The P(Si) defect in beta-silicon nitride [P63/m] (charge -3, P relaxed off the site, like an interstitial beside a vacancy) was studied in r2SCAN, where its interatomic distance from P to its 3rd nearest N among the neighbours of P and of its original site equals 2.83 angstrom, its P–N stretching force constant for the 3rd nearest N among the neighbors of P and of its initial site equals 1.0 eV/Å², its P–N distance (4th nearest N among the neighbors of P and of its original site) equals 3.56 angstrom and its k_stretch(P–N) for the 4th closest N to P among those adjacent to it or to its initial site equals -0.4 eV/Å².